Task: estimate the r²SCAN+rVV10 result for the etch step (*Si)2SiBr2 + Br2(g) → (*Si)SiBr3 + *SiBr (Br2 breaking the Si-Si back bond; once the site has reacted with 1 HBr) on mono-H-terminated Si(111), one H per top-layer Si (1.15 nm² surface cell).
Answer: zero-point energy contribution to the adsorption energy prior to reaction 0.01 eV

Task: estimate the r²SCAN-D4//ωB97X-D3(BJ) result for the appearance of Br⁺ from gaseous RhBr(CO)2 under electron impact (co-products: Rh(CO)2 + 2 e⁻) (remark: not checked against measurements).
Answer: 0 K thermochemical limit for the reaction 15.15 eV

Task: estimate the transition-state theory on rev-vdW-DF2//r²SCAN+rVV10 result for the reaction Ru(CO)3(tmm·H)* + H2 → RuH(CO)3* + tmm·H2 on amorphous SiO2 slab with a surface OH density of 4.1 nm⁻² bearing the O-Ru(CO)3(tmm·H)* species from addition of Ru(tmm)(CO)3 to O-H* (supercell area 1.45 nm², p_gas = 10 Pa) (remark: not checked against measurements; one patch of a glass that a learned potential made; the slab has a lower form).
Answer: log10 of the site-normalized net reaction rate in s⁻¹ at 150 °C, with competing channels neglected -10.2, log10 of the site-normalized net reaction rate in s⁻¹ at 250 °C, with competing channels neglected -7.6, log10 of the site-normalized net reaction rate in s⁻¹ at 350 °C, with competing channels neglected -5.8 and log10 of the site-normalized net reaction rate in s⁻¹ at 450 °C, with competing channels neglected -4.5

Q: What does r²SCAN+rVV10 give for Er-doped layered hexagonal AlN (50% of cation sites, layers held flat) (zero stress, one Al24Er24N48 special quasirandom structure (SQS))?
A: The effective coordination number of Al is 3.8, the mean Al bond length is 1.965 Å, the effective coordination number of Er is 4.7, the mean Er bond length is 2.260 Å, the effective coordination number of N is 3.7 and the mean N bond length is 2.070 Å.

Q: What does HISS give for an O vacancy near the interface of SiO2 on Si0.5Ge0.5(001) at the in-plane lattice constant of Si (at a depth of 0.7 Å in amorphous SiO2 from interface 2, 2-fold coordinated by Si) (remark: one site in one model; shallow levels aren't counted)?
A: The stable charge state q for EF anywhere in the Si0.5Ge0.5 band gap is 0.00 e.

Q: What does LAK on r²SCAN geometries give for a Ga atom (bonded to 5 O; 3.10 Å from the defect) at interstitial H (charge +1; as a hydroxyl; nearest metals Ga at 2.4 Å, Ga at 2.6 Å, Ga at 2.6 Å, Ga at 3.1 Å and Ga at 3.4 Å) in a-Ga2O3 (remark: such values missed their lab check; a learned potential made the glass; includes a lasting rearrangement of the glass)?
A: The ⁷¹Ga C_Q is -16.1 MHz.

Q: What does rev-vdW-DF2 give for SiIOH(a) → SiOH(a) + I(a) on the Si-terminated (112) face of the tetragonal polymorph of WSi2 (remark: not checked against measurements)?
A: The reaction energy with each species adsorbed separately is -0.20 eV.

Q: What does PBEsol ΔSCF on r²SCAN+rVV10 geometries give for an O atom (bonded to C; one of 5 alike) of intact adsorbed Mo(CO)6 on F-terminated m-HfO2(-111) (18.3 F nm⁻²) (surface coverage 0.76 nm⁻²) (remark: not checked against measurements; the surface is metastable, as it has a lower form; a bond of the surface opens)?
A: The core-level O 1s binding-energy shift (relative to O bonded to C in gaseous hexacarbonylmolybdenum) is -0.16 eV.

Task: estimate the PBE0-D3(BJ)//ωB97X-D3(BJ) result for the gas-phase ion-pair formation e⁻ + RuMeCl3 → RuCl3⁻ + CH3⁺ + e⁻ (remark: not checked against measurements; a ground state's spin is unsure).
Answer: 0 K thermochemical limit for the reaction 8.39 eV

Task: estimate the LAK on r²SCAN geometries result for a Ga atom (neighbours O at 1.81, 1.84 and 1.92 Å; H at 1.60 Å; nearest metal Ga at 2.93 Å; 1.6 Å from the defect) at an O vacancy holding two H (charge 0; as two H on metals; the missing O was bonded to 1 In and 2 Ga; nearest metals Ga at 1.8 Å, In at 2.1 Å, Ga at 2.9 Å, Ga at 3.0 Å and Ga at 3.3 Å) in non-crystalline In-Ga oxide of metal composition In:Ga = 1:1 (remark: such values missed their lab check; a learned potential made the glass; includes a lasting rearrangement of the glass).
Answer: ⁷¹Ga C_Q -18.0 MHz and η (EFG) 0.70

Task: estimate the rev-vdW-DF2 result for CH3C adlayer/MoSi2(10-11) (hexagonal phase, Si-terminated) (surface cell area 1.07 nm²) (remark: the surface itself rearranges).
Answer: surface work function at 7.5 adsorbates/nm² 3.86 eV, average net Bader charge on each adsorbate at 7.5 nm^-2 -1.78 e, surface work function at 8.4 adsorbates/nm² 3.87 eV, average net Bader charge on each adsorbate at 8.4 nm^-2 -1.73 e, surface work function at 9.4 adsorbates/nm² 3.79 eV and average net Bader charge on each adsorbate at 9.4 nm^-2 -1.69 e

Task: estimate the RPBE on rescaled r²SCAN geometries result for a free-standing [110] nanowire (d = 1.09 nm) of Ta (space group Im-3m, no. 229) (periodic cell containing 24 atoms) (remark: functionals differ widely on its moments).
Answer: largest atomic moment, m_max 0.00 μB

Q: What does rev-vdW-DF2 give for SiHF* on Ir(111) (remark: this method missed its lab check)?
A: The E_form (ref. HF(g), SiH4(g), H2(g)) is -2.96 eV.

Q: What does HSE06 give for the Mn_i defect in zinc-blende Si0.5Ge0.5 (chemically ordered alloy, most stable configuration at every charge state) (remark: the spin is unsure; not checked against measurements)?
A: The algebraically smallest eigenvalue of Pij, the elastic dipole tensor, in the 0 charge state (positive if the crystal expands) is 2.3 eV, the P2 (q = 0), elastic dipole tensor eigenvalue with P1 ≤ P2 ≤ P3 (positive for expansion) is 2.3 eV and the maximum eigenvalue of the elastic dipole tensor Pij for q = 0 (positive = expansive) is 4.7 eV.

Task: estimate the rev-vdW-DF2 on r²SCAN+rVV10 geometries result for the reaction Si-F + HCl → Si-Cl + HF of one molecule with one Si-F bond in FSG (SiOF) with 7 at.% F (modeled as Si36F8O68) (lowest value found among bonds of this type) (remark: the same calculation in r2SCAN+rVV10 missed its lab check on reaction energies; the glass is a bond-switching model).
Answer: E_products − E_reactants (free molecule and empty glass as reactants, byproduct removed to the gas phase) 0.37 eV

Task: estimate the LDA on r²SCAN geometries result for 1/3[-12-10](10-10) slip in ZnS (space group P6_3mc, no. 186) (glide between the more closely spaced pair of atomic layers, 1.10 Å apart) (remark: not checked against measurements).
Answer: γ_usf with in-plane atomic positions held fixed and relaxation along the plane normal 1354 mJ/m²

Q: What does RPBE//r²SCAN+rVV10 give for the reaction Sn (adatom) + Si (top layer) → Sn (top layer) + Si (adatom) (an adatom's exchange into the top layer) on clean Si(001) 2×1 (2.36 nm² surface cell) (remark: not checked against measurements; a bare dimer is flat rather than buckled in some state; a structure isn't fully relaxed; its electronic state is in doubt)?
A: The forward activation energy is 1.21 eV, the backward reaction barrier is 0.96 eV and the overall energy barrier (largest rise from any state to a later one) is 1.21 eV.

Task: estimate the r2SCAN result for an O atom (of a hydroxyl; neighbours Zn at 2.04 Å (which has 5 O), In at 2.22 Å (6 O); H at 0.972 Å; 0.97 Å from the defect) at interstitial H (charge +1; as a hydroxyl; nearest metals Zn at 2.5 Å, Ga at 2.6 Å, In at 2.6 Å, Zn at 2.9 Å and In at 3.1 Å) in amorphous InGaZnO4 generated with a cooling rate of 270 K/ps (remark: not checked against measurements; a learned potential made the glass; without the cell's charged background, about 0.2 eV higher per unit of positive charge; with the core hole its sign may differ).
Answer: O 1s binding energy shift in the initial-state approximation, relative to the O mean in the pristine film 0.22 eV and ΔEB(O 1s, initial state) with respect to the same site in the defect-free cell 0.50 eV

Task: estimate the a collision-limit estimate on PBE0-D3(BJ) result for the gas-phase reaction ZrCp2Me2 → ZrCp2Me + Me (remark: not checked against measurements).
Answer: upper bound on log10(k∞/s⁻¹) at 200 °C -8.5, upper bound on log10(k∞/s⁻¹) at 300 °C -3.8 and upper bound on log10(k∞/s⁻¹) at 400 °C -0.5

Q: What does HSE06 give for the Li_i defect in GaAs (in the q = +1 charge state)?
A: The d(Li–As) for the 4 closest As atoms is 2.50 Å, the harmonic lithium–arsenic stretch constant for the 4 closest arsenic atoms is 2.1 eV/Å², the d(Li–Ga) for the 6 closest Ga atoms is 2.88 Å and the harmonic lithium–gallium stretch constant for the 6 closest gallium atoms is 0.9 eV/Å².

Q: What does optB88-vdW//rev-vdW-DF2 give for SiCl/RuSi(110), CsCl-type, Ru/Si-terminated surface (surface cell area 0.97 nm²) (remark: not checked against measurements)?
A: The E_f/adsorbate (mean) at 1.0 per nm², gas references SiH4, HCl and H2 is -1.45 eV, the E_f/adsorbate (mean) at 3.1 per nm², gas references SiH4, HCl and H2 is -1.46 eV, the E_f/adsorbate (mean) at 4.1 per nm², gas references SiH4, HCl and H2 is -1.47 eV, the E_f/adsorbate (mean) at 5.1 per nm², gas references SiH4, HCl and H2 is -1.45 eV, the E_f/adsorbate (mean) at 6.2 per nm², gas references SiH4, HCl and H2 is -1.42 eV and the E_f/adsorbate (mean) at 7.2 per nm², gas references SiH4, HCl and H2 is -1.39 eV.

Q: What does transition-state theory on optB88-vdW//r²SCAN+rVV10 give for the reaction [C4H10O3P]* + HfCp(NMe2)3 → NMe2* + [C4H10O3P]Hf(C5H5)(NMe2)2* (HfCp(NMe2)3 = (cyclopentadienyl)tris(dimethylamido)hafnium) at a full inhibitor layer of butylphosphonic acid (bound by BuPO3H2 → PC4H10O3* + ½ H2; 5.4 per nm²) on bare Cu(111) (1.48 nm² cell, gas at 10 Pa) (remark: not checked against measurements; a higher saddle may lie on the way; a surface atom is drawn up, over an unknown barrier; an inhibitor lifts off the surface, over an unknown barrier; from a constrained structure, not a true saddle; the true top may be higher; with estimated vibrations)?
A: The Arrhenius Ea of the reaction from the adsorbed state at 250 °C is 0.61 eV, the base-10 logarithm of the unimolecular rate constant from the adsorbed state in s⁻¹ at 250 °C is 6.8 and the log10 of the gross forward rate per site in s⁻¹ at 250 °C, not corrected for the reverse reaction is -1.8.

Q: What does LAK on r²SCAN geometries give for a Zn atom (bonded to 4 O; 2.83 Å from the defect) at an O vacancy holding one H (charge -1; as H on metal; the missing O was bonded to 3 In; nearest metals Ga at 1.6 Å, In at 2.1 Å, In at 2.1 Å, In at 2.2 Å and In at 3.9 Å) in amorphous oxide with a metal composition of In:Ga:Zn = 10:1:1 (remark: such values missed their lab check; a learned potential made the glass; it may ionize in a larger cell; metals trap two of the electrons, and in HSE06 such forms are almost never as stable as charge +1)?
A: The C_Q(⁶⁷Zn) is 23.1 MHz.

Q: What does PBEsol on HSE06 geometries give for interstitial O in monoclinic ZrO2 (space group P21/c) (charge +1, spin 1/2, about C1 symmetry, nucleus: Zr with 7 O at 2.07 to 2.27 Å, 3.25 Å from the atom with the most spin) (remark: this charge is never the stable one)?
A: The quadrupolar coupling constant of ⁹¹Zr is -14.5 MHz and the N↑ − N↓ in the atom's Voronoi cell is 0.001 electrons.